Computed values

Compound	Case	Theory	Zero-point energy [eV]
gaseous PH2(OSiMe3)⁺	doublet, cation of: (trimethylsiloxy)phosphine	ωB97X-D3(BJ)	3.658